HSE06 predicts that Ir3V [Pm-3m, #221] has a DOS within ~0.4 eV of E_F of 0.360 states/eV per atom. PBEsol gives Sn2ZnMo3V6 [Immm, #71] (on the lattice of V6Mo3Al2Zn) a DOS within ~0.4 eV of E_F of 1.109 states/eV per atom.